According to r²SCAN, substitutional Fe on the C site (FeC) in 4H-CSi (Fe_C(k) center in the 4H lattice, relaxed off-site configuration, q = +2, spin state 2S = 2) has a distance r(Fe–C) for the 2nd to 3rd nearest of the C atoms adjacent to Fe or to its site before relaxation of 2.33 Å, a longitudinal force constant between Fe and each of the 2nd to 3rd nearest C atoms neighboring it or its starting site of 1.5 eV/Å², a d(Fe–Si) for the 4th closest Si atom among the neighbours of Fe and of its initial site of 2.77 Å and a radial force constant for the 4th shortest Fe–Si contact (counting Si atoms neighbouring Fe or its unrelaxed site) of -0.7 eV/Å².